Calculated properties

Compound	Symmetry	System	Method	Remark	Formation energy from the elements [eV atom⁻¹]
TiMoN$_2$	#194	-	DFT (LDA)	-	-1.39
cubic antiperovskite Mn$_3$ZnC	-	FM state	AM05	-	-0.03
MgNiB$_3$O$_7$	#67	-	PBE+U	-	-2.42
ZrNbSiGe	#25	-	DFT (PBE)	doubtful: it includes the strain energy of another functional's geometry	-0.40
W$_2$As$_3$	#12	-	SevenNet-l3i5 (machine-learned potential)	-	-0.11
MnFe$_2$Pt$_4$Ni$_5$	#47	-	DFT (r2SCAN)	doubtful: it includes the strain energy of another functional's geometry	-0.31
Ru$_3$Ir	#25	-	revTPSS	doubtful: it includes the strain energy of another functional's geometry	-0.04
TiWO5	Amm2	-	DFT (r2SCAN)	doubtful: it includes the strain energy of another functional's geometry	-2.61
Nb$_3$WO$_8$	#65	-	DFT (PBEsol)	-	-2.47
Ta$_2$MoCd	#225	-	DFT (PBEsol)	-	0.26
ordered K$_{0.5}$Li$_{0.5}$Ge	#44	-	PET-MAD-S 1.6 (machine-learned potential)	doubtful: it relaxed to a cell whose proportions differ from the given one's by over 8%	0.08
AgCu$_3$Pd$_2$Sn$_2$	#160	-	MACE-MPA-0 (machine-learned potential)	-	-0.13